{"compound": "(111) face of bare palladium", "system": "ordered monolayer of the phosphonic acid C4H11O3P (R-PO(OH)2 → RPO3H* + ½ H2, R = butyl), Γ = 5.09 molecules nm⁻², 1/cell", "method": "rev-vdW-DF2", "remark": "this kind of calculation missed its lab check; r2SCAN+rVV10's magnetism here may be an artefact", "adlayer thickness from the outermost atom of the uncoated surface to that of the adsorbates, disregarding hydrogen [Å]": 7.5}
{"compound": "bare (110) surface of RuO₂", "system": "ordered monolayer of the thiol C18H38S (R-SH → RS* + H*, R = octadecyl, H* on a surface anion), Γ = 2.55 molecules nm⁻², 1/cell", "method": "rev-vdW-DF2", "remark": "this kind of calculation missed its lab check; r2SCAN+rVV10's magnetism here may be an artefact; without spin, though the layer may be magnetic", "adlayer thickness from the outermost atom of the uncoated surface to that of the adsorbates, disregarding hydrogen [Å]": 11.5}
{"compound": "bare (100) surface of ZrN", "system": "ordered monolayer of the phosphonic acid C8H19O3P (R-PO(OH)2 → RPO3H* + ½ H2, R = octyl), Γ = 3.18 molecules nm⁻², 1/cell", "method": "rev-vdW-DF2", "remark": "this kind of calculation missed its lab check", "adlayer thickness from the outermost atom of the uncoated surface to that of the adsorbates, disregarding hydrogen [Å]": 9.1}
{"compound": "bare rutile TiO₂(110)", "system": "ordered monolayer of C6H6O (R-OH → RO* + H*, R = phenyl, H* on a surface anion), Γ = 2.61 molecules nm⁻², 1/cell", "method": "rev-vdW-DF2", "remark": "this kind of calculation missed its lab check; sensitive to the slab's thickness", "adlayer thickness from the outermost atom of the uncoated surface to that of the adsorbates, disregarding hydrogen [Å]": 3.2}
{"compound": "(111) face of bare iridium", "system": "ordered monolayer of the alkyne C20H38 (R-C≡CH → RCC* + ½ H2, R = octadecyl), Γ = 4.49 molecules nm⁻², 2/cell", "method": "rev-vdW-DF2", "remark": "this kind of calculation missed its lab check", "adlayer thickness from the outermost atom of the uncoated surface to that of the adsorbates, disregarding hydrogen [Å]": 20.1}
{"compound": "bare Ni(111)", "system": "ordered monolayer of the phosphonic acid C7H9O3P (R-PO(OH)2 → RPO3H* + ½ H2, R = benzyl), 3.21 molecules per nm², 1 per cell", "method": "rev-vdW-DF2", "remark": "this kind of calculation missed its lab check", "adlayer thickness from the outermost atom of the uncoated surface to that of the adsorbates, disregarding hydrogen [Å]": 6.7}
{"compound": "bare (101̄0) surface of AlN", "system": "ordered monolayer of the phosphonic acid C10H6F17O3P (R-PO(OH)2 → RPO3H* + H*, R = 1H,1H,2H,2H-perfluorodecyl, H* on a surface anion), Γ = 2.16 molecules nm⁻², 1/cell", "method": "rev-vdW-DF2", "remark": "this kind of calculation missed its lab check; protons moved, so the layer isn't quite the equation's product", "adlayer thickness from the outermost atom of the uncoated surface to that of the adsorbates, disregarding hydrogen [Å]": 10.6}
{"compound": "(111) face of bare silver", "system": "ordered monolayer of the phosphonic acid C6H7O3P (R-PO(OH)2 → RPO3H* + ½ H2, R = phenyl), Γ = 4.63 molecules nm⁻², 2/cell", "method": "rev-vdW-DF2", "remark": "this kind of calculation missed its lab check", "adlayer thickness from the outermost atom of the uncoated surface to that of the adsorbates, disregarding hydrogen [Å]": 7.3}
{"compound": "bare (100) surface of MgO", "system": "ordered monolayer of the carboxylic acid C5H10O2 (R-COOH → RCOO* + H*, R = butyl, H* on a surface anion), Γ = 3.79 molecules nm⁻², 1/cell", "method": "rev-vdW-DF2", "remark": "this kind of calculation missed its lab check", "adlayer thickness from the outermost atom of the uncoated surface to that of the adsorbates, disregarding hydrogen [Å]": 5.6}
{"compound": "(110) face of bare tantalum", "system": "ordered monolayer of the sulfonic acid C12H26O3S (R-SO3H → RSO3* + ½ H2, R = dodecyl), Γ = 4.35 molecules nm⁻², 1/cell", "method": "rev-vdW-DF2", "remark": "this kind of calculation missed its lab check", "adlayer thickness from the outermost atom of the uncoated surface to that of the adsorbates, disregarding hydrogen [Å]": 15.5}